{"compound": "Gd₂Hf₂O₇", "space_group": "#227", "system": "neutral O vacancy defect (Vac_O), O-rich limit", "method": "r2SCAN", "defect formation enthalpy ΔH_f [eV]": 5.91}
{"compound": "Sc₁₈Hf₄Zn₄₁", "space_group": "#1", "system": "neutral Hf vacancy defect (Vac_Hf), Hf-rich limit", "method": "r2SCAN", "defect formation enthalpy ΔH_f [eV]": 0.43}
{"compound": "NbSbO5", "space_group": "Cc", "system": "neutral O vacancy, O-rich", "method": "PBEsol", "defect formation enthalpy ΔH_f [eV]": 2.45}
{"compound": "BeCN2", "space_group": "Pnma", "system": "neutral Be vacancy, Be-rich", "method": "r2SCAN", "defect formation enthalpy ΔH_f [eV]": 4.38}